Calculated properties

Within r2SCAN, K2CO3 in P21/c is found to have a d_min(K–any atom) of 2.622 angstrom.